DFT results

Within r²SCAN, interstitial Ni (Ni_i) diffusion in polar orthorhombic HfO2 (#29) (path: the lowest for long-range travel along one line, charge 0) (remark: not checked against measurements) is found to have a lowest eigenvalue of the saddle-point elastic dipole tensor relative to the orientation-averaged ground state (positive for lattice expansion) of -0.8 eV, a middle eigenvalue of ΔP = P_saddle − ⟨P_ground state⟩, with ⟨ ⟩ the average over orientations (positive for lattice expansion) of 3.1 eV and a ΔP_max, largest principal elastic dipole of the transition state after subtracting the orientation-averaged ground-state dipole (positive for dilatation of the crystal) of 14.9 eV.